Calculations on Ir3UB4 [No. 176] with r²SCAN yield a formation enthalpy of -0.4 eV/atom. With r²SCAN, we obtain for TiRh2Te4 [No. 12] a magnetization M of 0.0 μ_B/atom. With HSE06 defect energies with mass action, we obtain for WS2–WSe2 alloy (17% WSe2) doped with Nb to 10^20.58 cm⁻³ and grown at 1100 °C at anion share 0.9 (remark: an upper limit) a common logarithm of the compensating charge per cubic centimetre of 12. Calculations on ZnHgGeS4 [No. 82] with HSE06 yield a calculated smallest direct band-gap energy Eg,dir of 2.49 eV. Calculations on Eu3Na2 [No. 12] with r2SCAN+rVV10 yield a formation enthalpy of 0.0 eV/atom. Calculations on Ba3GeO [Pm-3m] with PBE yield a magnetization M of 0.0 μ_B/atom. Calculations on PtRh2Re [No. 99] with PBEsol yield a formation enthalpy of -0.1 eV/atom. With golden rule on k·p from HSE with spin-orbit coupling, exact exchange interpolated by composition, we obtain for the InSb system at a strain level of −0.4 percent a radiative recombination rate constant B of 0.456 10⁻¹⁰ cm³/s. With r²SCAN, we obtain for CaTm2S4 [Imma] a formation enthalpy of -2.4 eV/atom. With r²SCAN, we obtain for the (010) surface of NbP2 [Cmc21] a surface energy per unit area of 1.1 J/m². Calculations on Pd3Ag/Rh(111) at +2% strain, 180 °C with PBE yield an energy change of the most favourable swap with the second atomic layer of 0.68 eV, a CO adsorption energy E_ads of -1.61 eV, a frequency of the M–CO stretching mode for atop-bound CO of 436 cm⁻¹ and a C–O stretching frequency of atop CO of 2049 cm⁻¹. Calculations on ZrTeSe [No. 11] with optB86b-vdW yield a formation enthalpy of -1.1 eV/atom. Calculations on Al2La [No. 129] with a learned potential, which relaxed it where DFT didn't yield a V (MLIP-relaxed) of 23.97 Å^3/atom, a MLIP formation energy of the MLIP-relaxed structure of -0.441 eV/atom and an energy above the convex hull after relaxation with a machine-learned potential alone of 97 meV per atom. With r2SCAN+rVV10, we obtain for TiSi2O6 [No. 15] a crystallographic density Dx of 3.20 g/cm^3, an energy above the convex hull of competing phases of 22 meV per atom and a cohesive energy per atom of 6.66 eV/atom. Calculations on CaKP [No. 129] with an estimate of Eu²⁺'s light (r2SCAN+U ΔSCF and a learned potential's force constants) yield an estimated Eu²⁺ Stokes shift of 0.24 eV and a predicted full width at half maximum of Eu²⁺ emission at 300 K of 193 meV. With HSE06+D3, we obtain for ordered In0.5Al0.5I2 [No. 12] a calculated band gap Eg of 1.8 eV.